DFT results

## Sr(IO3)2 in P-1
r2SCAN meta-GGA results
d_NN(I–O): 1.80 Å
d_NN(Sr–O): 2.49 Å

## KSeO3F in P-3m1
r2SCAN meta-GGA results
electron effective mass in the ab plane: 0.72 m_0
effective electron mass in the c direction: 1.0 m_0

## Na2PbHf3O8 in #160
r2SCAN meta-GGA results
E(VB) − E(VB−1): 0.94 eV

## Rb2MnNp3S8 in #160
r2SCAN+rVV10 results
calculated band gap: 0.91 eV

## BaCu6P4 in I4/mmm
r2SCAN meta-GGA results
d_NN(Cu–P): 2.30 Å
d_NN(Ba–P): 3.34 Å

## MnAl6Si4O19 in #11
r2SCAN+U results
electron DOS effective mass: 14 m_0
effective density of states in the conduction band at 300 K: 1.2e+21 per cm³
splitting between the lowest CB and the next like-spin CB: 0.15 eV
hole effective mass: 32 m_0
hole density-of-states effective mass: 22 m_0
effective density of states in the valence band at 300 K: 2.5e+21 per cm³

## Cu6AuGe2 in #189
r2SCAN meta-GGA results
n(Ge 4p) per atom summed over filled states: 3.2
normalized first moment of the occupied Ge 4p projected density of states about E_F: -4.55 eV

## Tl2PdCr2S6 in #12
HSE06 hybrid DFT results
calculated band gap: 0.87 eV

## Sc3Ir5Si2 in #127
r2SCAN meta-GGA results
unscreened free-carrier plasma energy ħω_p: 4.53 eV
lowest bare plasma energy over all polarisations: 1.45 eV
ħω of the lowest plasmon: 19.22 eV
solar absorptance α_s (opaque): 43 %
VLT (10 nm film): 28 %
width of the hyperbolic region: 0.80 eV

## Ca2Pt4GeAs3 in P-4m2
r2SCAN meta-GGA results
average Bader volume per Ca atom: 13.8 Å^3
average Bader volume per Pt atom: 23.0 Å^3
average Bader volume per Ge atom: 16.4 Å^3
average Bader volume per As atom: 18.3 Å^3

## Ti6Co2Rh in #71
r2SCAN meta-GGA results
V/N: 15.1 Å³/atom

## MgMoSn4 in #140
r2SCAN meta-GGA results
interband imaginary permittivity ε″ at 0.5 eV: 68
interband imaginary permittivity ε″ at 0.75 eV: 23
interband imaginary permittivity ε″ at 1 eV: 12
interband imaginary permittivity ε″ at 1.25 eV: 13
interband imaginary permittivity ε″ at 1.5 eV: 9.7
interband imaginary permittivity ε″ at 2 eV: 20

## HfSeS in P21/m
r2SCAN+rVV10 shifted to the HSE06 gap results
refractive index n_c at 589 nm: 3.05
real part of the refractive index for E ∥ a at 589 nm: 3.75
real part of the refractive index for E ∥ b at 589 nm: 3.82

## U2SnS6 in #12
r2SCAN+rVV10 results
hole effective mass at 7° from the normal to the ab plane: 1.1 m_0
hole effective mass along the b axis: 1.8 m_0
hole effective mass m_h* at 7° from [100]: 15 m_0

## Fe2(NH3)10OCl4·8NH3 in #2
r2SCAN+U+rVV10 shifted to the HSE06 gap results
direct optical absorption onset E_onset at 1 μm⁻¹: 4.14 eV
calculated absorption onset energy minus bandgap: 0.15 eV
direct optical absorption onset E_onset at 10 μm⁻¹: 4.63 eV
direct-transition absorption coefficient α(589 nm): 0.00 per μm
theoretical maximum power conversion efficiency of a 0.5 μm thick solar cell from direct absorption: 0.0 %

## ScMn2Pd5 in #139
r2SCAN meta-GGA results
magnitude of C_Q(Mn): 14.9 MHz
highest zero-field quadrupole resonance frequency of the Mn nuclei: 4.47 MHz

## PoCl6F2 in P-1
r2SCAN+rVV10 results
electron effective mass in a direction tilted 13 degrees from the a axis: 0.51 m_0
m_e* (17° from c*): 0.67 m_0
electron effective mass perpendicular to the ac plane: 7.3 m_0

## Ac2Hg3O6 in #12
r2SCAN meta-GGA results
n(Hg 5d) per atom summed over filled states: 9.6
centre of gravity of the occupied Hg 5d states with respect to the top of the valence band: -6.16 eV
n(Ac 6d) per atom summed over filled states: 1.1
centre of gravity of the occupied Ac 6d states with respect to the top of the valence band: -2.28 eV
n(Ac 5f) per atom summed over filled states: 0.5
centre of gravity of the occupied Ac 5f states with respect to the top of the valence band: -1.75 eV

## Tl3Pa2PuTe6 in #12
r2SCAN+rVV10 results
calculated band gap: 0.06 eV

## Hf4Cu2S in #12
r2SCAN meta-GGA results
resistivity × MFP, worst axis: 29.0 ×10⁻¹⁶ Ω m²

## Cs2MnSnO4 in #82
r2SCAN+U results
effective mass of electrons: 0.42 m_0

## LaAuZn2 in #63
r2SCAN meta-GGA results
average La Bader charge: 1.48 e
average Au Bader charge: -1.24 e
average Zn Bader charge: -0.12 e

## ScFe2C2 in #70
r2SCAN meta-GGA results
bare plasma frequency ω_pl: 3.03 eV
square root of the mean-square Fermi velocity: 2.41 ×10⁵ m/s
product of electrical resistivity ρ and carrier mean free path λ: 14.6 ×10⁻¹⁶ Ω m²
plasma frequency along the direction where it is lowest: 2.33 eV
maximum Drude plasma frequency: 3.76 eV
electrical resistivity times electron mean free path (ρ·λ) for transport along the best axis: 9.74 ×10⁻¹⁶ Ω m²

## Mg2WMoO6 in P21/c
r2SCAN+U shifted to the HSE06 gap results
589 nm index of refraction with vibration direction nearly normal to (001): 2.28
principal refractive index at 589 nm (5° from a): 2.80
real part of the refractive index for E ∥ b at 589 nm: 2.93

## La2YIr4Ge3 in P-4m2
r2SCAN meta-GGA results
d_NN(Ir–Ge): 2.48 Å
d_NN(Y–Ir): 2.77 Å
d_NN(La–Ir): 3.21 Å

## Ca2HfPt4Si3 in P-4m2
r2SCAN meta-GGA results
V/N: 18.4 Å³/atom

## C10H12Cl2N2 in #14
r2SCAN+rVV10 results
n(C 2p) per atom summed over filled states: 2.8
centre of gravity of the occupied C 2p states with respect to the top of the valence band: -5.01 eV
n(H 1s) per atom summed over filled states: 0.6
centre of gravity of the occupied H 1s states with respect to the top of the valence band: -6.64 eV
n(N 2p) per atom summed over filled states: 3.9
centre of gravity of the occupied N 2p states with respect to the top of the valence band: -8.00 eV

## In7Bi5 in #8
r2SCAN+rVV10 results
In-5s N(E_F) per eV per In atom: 0.12
In-5p N(E_F) per eV per In atom: 0.27
Bi-6s N(E_F) per eV per Bi atom: 0.038
Bi-6p N(E_F) per eV per Bi atom: 0.44

## Sr2Pd3GaSi4 in #115
r2SCAN meta-GGA results
Sr-4d N(E_F) per eV per Sr atom: 0.33
Pd-4d N(E_F) per eV per Pd atom: 0.20
Ga-4s N(E_F) per eV per Ga atom: 0.053
Ga-4p N(E_F) per eV per Ga atom: 0.14
Si-3p N(E_F) per eV per Si atom: 0.39

## MnAlCr4S8 in #216
r2SCAN meta-GGA results
average Bader volume per Mn atom: 13.7 Å^3
average Bader volume per Al atom: 5.8 Å^3
average Bader volume per Cr atom: 9.8 Å^3
average Bader volume per S atom: 24.4 Å^3

## ScTaCo2Bi2 in #31
r2SCAN meta-GGA results
n(Bi 6s) per atom summed over filled states: 1.6
centre of gravity of the occupied Bi 6s states with respect to the top of the valence band: -11.65 eV
n(Bi 6p) per atom summed over filled states: 3.7
centre of gravity of the occupied Bi 6p states with respect to the top of the valence band: -3.55 eV

## MoRh2Pt4 in #12
r2SCAN meta-GGA results
real dielectric function ε_1(633 nm): -24
imaginary dielectric function ε_2(633 nm): 44